First-principles data

1. Ba2EuCd3O6 (#182): PBE+U net magnetization 0.58 μB/atom
2. Cu3Au-type PtNi3: DFT (r2SCAN) net magnetization 0.71 μB/atom; vs measured: saturation moment per atom = 0.38 μB (Cu3Au type (L1_2), ordered, annealed, ordered; extrapolated to 0 K)
3. CrNiAs2Se6 (#5): DFT (PBE) net magnetization 0.20 μB/atom
4. RuCoSnAl (#99), lattice fixed to that of RuCoGaAl: TPSS net magnetization 0.09 μB/atom
5. Ni (#229): DFT (PBEsol) net magnetization 0.55 μB/atom; vs measured: Ni (bcc, Im-3m): saturation moment per atom = 0.52 μB (film, grown on GaAs(100), thickness up to 3.5 nm)
6. Co5Pt2SiGe3 (#187), at 6 GPa: DFT (PBEsol) net magnetization 0.34 μB/atom
7. SbVSe4, free-standing 2D crystal, +1.6% in-plane uniaxial strain perpendicular to the shortest lattice vector, other dimensions fixed: HSEsol net magnetization 0.26 μB/atom
8. Fe3Ni20B6 (#225): DFT (PBE) net magnetization 0.44 μB/atom
9. CrFeO3 (#148): DFT (PBE) net magnetization 0.40 μB/atom
10. SmAgGa3 (#119): DFT (r2SCAN) net magnetization 1.16 μB/atom
11. Tl2MnGe2O6 (#43): DFT (r2SCAN) net magnetization 0.45 μB/atom
12. CrVO2S2 (#65): LAK net magnetization 0.50 μB/atom